Computed values

Formula & Symmetry & System & Method & Remark & Result \\
\hline
SrZnO2 & R-3m & - & DFT (PBEsol) & without LO-TO splitting & maximum zone-center phonon frequency (no LO-TO splitting) 752 cm-1 \\
MoS₄Te₂W₂ & Cm & under uniaxial strain of -2% in the [010] direction & PET-MAD-S 1.6+D3(BJ) (machine-learned potential) & - & V/N 20.2 Å³/atom \\